- cubic CuS (Fm-3m, #225): r²SCAN+D3(BJ) theoretical density 5.664 g/cc, mean NN distance 2.411 Å, unit cell dimension a 4.822 Å, minimum Cu–neighbor distance d_min 2.411 Å [observed: CuS (hexagonal, P63/mmc): density = 4.6 g/cm³ (298 K)]